zincblende indium phosphide, substitutional Cd on the In site neighboring substitutional C on the P site (Cd_In–C_P) / HSE (remark: C_P–Cd_In can rearrange into a lower defect) / Eb (C_P^{-} + Cd_In^{-} + h⁺ ⇌ (C_P–Cd_In)^{-}, energy cost of separating the pair) 0.02 eV / Eb (C_P^{-} + Cd_In^{-} ⇌ (C_P–Cd_In)^{2-}, energy cost of separating the pair) -0.50 eV
monoclinic hafnium oxide, substitutional La on the Hf site neighboring substitutional F on the O site (La_Hf–F_O) / HSE (remark: the host may rearrange around F_O–La_Hf(+2); the host may rearrange around La_Hf(+2)) / Eb (Fermi level at the host's own trapped hole's level, energy cost of separating the pair) 0.10 eV
4H-silicon carbide, substitutional S on the C site neighboring substitutional N on the C site (S_C–N_C) / HSE / Eb (p-type limit, EF = Ev, energy cost of separating the pair) -0.90 eV / Eb (EF = Ev + Eg/2, energy cost of separating the pair) -0.90 eV / Eb (n-type limit, EF = Ec, energy cost of separating the pair) 0.44 eV / Eb (neutral pair from neutral constituents, energy cost of separating the pair) 0.44 eV
alpha-alumina in R-3c, O vacancy neighboring substitutional F on the O site (V_O–F_O) / HSE (remark: F_O–v_O(-2) has rearranged away from the named sites) / Eb (n-type limit, EF = Ec, energy cost of separating the pair) 1.05 eV
cubic scandium oxide in Ia-3, Sc vacancy neighboring substitutional Si on the Sc site (V_Sc–Si_Sc) / HSE (remark: the host may rearrange around Si_Sc–v_Sc(+3); the host may rearrange around v_Sc(+2); a lower state of v_Sc(+2) may be missing) / Eb (Fermi level at the host's own trapped hole's level, energy cost of separating the pair) 0.87 eV
alpha-quartz silica in P3221, Li interstitial neighboring substitutional Ga on the Si site (Li_i–Ga_Si) / HSE (remark: Ga_Si–Li_i(-2) can rearrange into a lower defect; the host may rearrange around Ga_Si–Li_i(-2); some electrons of Ga_Si–Li_i(-2) may be the host's own; Ga_Si–Li_i can rearrange into a lower defect; the host may rearrange around Li_i(-1)) / Eb (Ga_Si^{-} + Li_i^{-} ⇌ (Ga_Si–Li_i)^{2-}, energy cost of separating the pair) 0.07 eV
sphalerite zinc telluride, Zn vacancy neighboring substitutional P on the Te site (V_Zn–P_Te) / HSE (remark: the host may rearrange around P_Te–v_Zn(+1); P_Te–v_Zn can rearrange into a lower defect) / Eb (P_Te^{-} + V_Zn^{0} + 2 h⁺ ⇌ (P_Te–V_Zn)^{+}, energy cost of separating the pair) 1.07 eV
wurtzite aluminum nitride in P63mc, substitutional Zr on the Al site neighboring substitutional Zn on the Al site (Zr_Al–Zn_Al) / HSE / Eb (Zn_Al^{0} + Zr_Al^{+} ⇌ (Zn_Al–Zr_Al)^{+}, energy cost of separating the pair) 0.17 eV / Eb (Zn_Al^{-} + Zr_Al^{+} ⇌ (Zn_Al–Zr_Al)^{0}, energy cost of separating the pair) 0.65 eV / Eb (Zn_Al^{-} + Zr_Al^{0} ⇌ (Zn_Al–Zr_Al)^{-}, energy cost of separating the pair) 0.20 eV
hexagonal lanthanum oxide, substitutional Sr on the La site neighboring substitutional Sr on the La site (Sr_La–Sr_La) / HSE (remark: the host may rearrange around Sr_La–Sr_La(0)) / Eb (Sr_La^{0} + Sr_La^{0} ⇌ (Sr_La–Sr_La)^{0}, energy cost of separating the pair) 1.37 eV
β-Ga2O3 in C2/m, N on O's site next to Zn on Ga's site / HSE (remark: N_O–Zn_Ga(+1) is lower with its parts further apart; N_O–Zn_Ga(+1) has rearranged away from the named sites; the host may rearrange around N_O–Zn_Ga(+1)) / Eb (N_O^{2+} + Zn_Ga^{-} ⇌ (N_O–Zn_Ga)^{+}, energy cost of separating the pair) 1.03 eV
bixbyite indium oxide, substitutional Zn on the In site neighboring substitutional Hf on the In site (Zn_In–Hf_In) / HSE / Eb (Hf_In^{+} + Zn_In^{0} ⇌ (Hf_In–Zn_In)^{+}, energy cost of separating the pair) 0.14 eV / Eb (Hf_In^{+} + Zn_In^{-} ⇌ (Hf_In–Zn_In)^{0}, energy cost of separating the pair) 0.48 eV
wurtzite ZnO in P63mc, Ga on Zn's site next to interstitial H / r²SCAN / Eb (Ga_Zn^{+} + H_i^{+} ⇌ (Ga_Zn–H_i)^{2+}, energy cost of separating the pair) -0.52 eV